DFT results

dicobalt germanide (100) (Pnma) (4.9 Å thick) was studied in PBEsol, where its magnetic moment per atom equals 0.75 μB per atom.
cobalt monogermanide (100) (Pnma) (10.7 Å thick) was studied in r2SCAN (remark: doubtful: the cells may be in different spin or electronic states, so their differences needn't come from the stated change), where its magnetic moment per atom equals 0.58 μB per atom.
Within LDA, Fe₃Al₂Ge (P6₃/mmc) is found to have a magnetic moment per atom of 0.78 μB per atom.
UCu₂Ge₂ (100) (I4/mmm) (4.0 Å thick) was studied in BEEF-vdW, where its magnetic moment per atom equals 0.54 μB per atom.
PbMn₂O₆ (112̄0) (P3̄1m) (4.9 Å thick) was studied in HSE12s (remark: not the ground state), where its magnetic moment per atom equals 0.44 μB per atom.
Within r2SCAN+rVV10, WCo₂Pt (100) (I4̄m2) (7.3 Å thick) is found to have a magnetic moment per atom of 0.70 μB per atom.
Within r2SCAN+SOC, a (001)-oriented slab of CoPt (thickness ≈ 7 Å, Rh substituted for the outermost Pt) (remark: doubtful) is found to have a magnetic moment per atom of 1.53 μB per atom.
A (111)-oriented slab of Hf₂Co₆B (ca. 9 Å thick, in the ordered crystal's own setting, outermost Co sites occupied by Ir) was studied in PBEsol, where its magnetic moment per atom equals 0.13 μB per atom.
RuCo₃ (101̄0) (P3̄m1) (4.4 Å thick) was studied in HSEsol, where its magnetic moment per atom equals 1.47 μB per atom.
Within r2SCAN, Y₆CoBr₁₀ (001) (P1̄) (8.4 Å thick) is found to have a magnetic moment per atom of 0.06 μB per atom.
Within PBEsol, BaSrNiO₄ (Cmcm) is found to have a magnetic moment per atom of 0.08 μB per atom.
Within LDA, Fe₃Ir₈ (C2/m) is found to have a magnetic moment per atom of 0.61 μB per atom.
CoGaGe (100) (P4/nmm) (7.8 Å thick) was studied in r2SCAN, where its magnetic moment per atom equals 0.03 μB per atom.
Ba3LaRuZnO8 (Amm2) was studied in PBEsol, where its magnetic moment per atom equals 0.21 μB per atom.
The (100) surface of Ni4Cu3 (I4/mmm) (3.7 Å film) was studied in r2SCAN, where its magnetic moment per atom equals 0.45 μB per atom.
FeRhNi2 (I4/mmm) was studied in LDA, where its magnetic moment per atom equals 1.18 μB per atom.